Simulation summary

orthorhombic CdCa$_2$Se$_3$ (Immm) was studied in r²SCAN, where its crystal density equals 4.440 g cm⁻³, its ⟨d$_{NN}$⟩ equals 2.707 Å, its lattice constant a equals 3.947 Å, its b equals 5.064 Å, its c-axis lattice parameter equals 16.07 Å and its mean bond length between the Se site and its 2 nearest neighbours equals 2.707 Å.

Within r²SCAN, orthorhombic Rb$_3$Br$_2$Cl (Cmcm) (in the Cs$_3$Br$_2$Cl lattice) (remark: without LO-TO splitting) is found to have a highest phonon wavenumber at q = 0 (without LO–TO splitting) of 90 cm^-1.

rhombohedral ordered Cd$_{0.25}$Zn$_{0.75}$S$_{0.75}$Se$_{0.25}$ (R3m) was studied in r2SCAN+D3(BJ)-ATM, where its effective mass of electrons equals 0.17 m₀.

Within r2SCAN+SOC, hexagonal SnInAg$_6$ (P$\bar{6}$m2) is found to have a calculated bandgap of 0.00 eV.